Simulation summary

With HSE06, we obtain for a sheet of CoClI a maximum local spin moment of 2.583 Bohr magnetons.
Calculations on MnNiP2O8 (space group P2_1/m, #11) with PBE+U yield a maximum local spin moment of 3.410 Bohr magnetons.
With PBE+U, we obtain for YCoNb2O8 (space group P2/c) a maximum local spin moment of 3.090 Bohr magnetons.
With r²SCAN, we obtain for Mg2Ni2Ta2O9 (space group P-3c1, #165) a maximum local spin moment of 1.690 Bohr magnetons.
With r²SCAN, we obtain for Cs2MnO3 (space group Cmce, #64) a maximum local spin moment of 2.840 Bohr magnetons.
Calculations on Y11Co4Bi9 (space group Cmmm, #65) with PBE yield a maximum local spin moment of 0.010 Bohr magnetons.
Calculations on Co3Ag3Sn2 (space group Pmm2, #25) (+2% biaxial strain in the (100) plane) with PBE (remark: doubtful: the k-mesh, or the interpolation on it, may be too coarse) yield a maximum local spin moment of 1.598 Bohr magnetons.
With PBEsol, we obtain for vanadium(II) selenide (space group Cmcm, #63) a maximum local spin moment of 2.081 Bohr magnetons.
With PBE, we obtain for FeNiAs6 (space group C2/m, #12) a maximum local spin moment of 0.000 Bohr magnetons.
With HSE06, we obtain for iron monosilicide (space group Fm-3m, #225) (remark: not the ground state) a maximum local spin moment of 2.961 Bohr magnetons.
With rev-vdW-DF2+U, we obtain for Ba2FeTaO6 (space group P4/mmm) (-1% biaxial strain in the (001) plane) (remark: not the ground state) a maximum local spin moment of 4.280 Bohr magnetons.
Calculations on CaFeSi2O6 hedenbergite (-2.25% uniaxial strain along [001]) with WC yield a maximum local spin moment of 3.404 Bohr magnetons.